Simulation summary

With r2SCAN+rVV10, we obtain for BaS2 [C2/c, monoclinic] (at 300 K) a wavenumber below which vibrational modes carry 50% of the heat current of 42 cm⁻¹ and a wavenumber below which vibrational modes carry 90% of the heat current of 99 cm⁻¹.
With r²SCAN, we obtain for ScBaS2F [P4/mmm, tetragonal] (at 600 K) a wavenumber below which vibrational modes carry 50% of the heat current of 132 cm⁻¹ and a wavenumber below which vibrational modes carry 90% of the heat current of 291 cm⁻¹.
With r2SCAN+rVV10, we obtain for Mg2Al2Se4S [P-3m1] (at 600 K) a wavenumber below which vibrational modes carry 50% of the heat current of 68 cm⁻¹ and a wavenumber below which vibrational modes carry 90% of the heat current of 130 cm⁻¹.
With r2SCAN+rVV10, we obtain for Al2Se2S [Imm2, orthorhombic] (at 300 K) a wavenumber below which vibrational modes carry 50% of the heat current of 60 cm⁻¹ and a wavenumber below which vibrational modes carry 90% of the heat current of 119 cm⁻¹.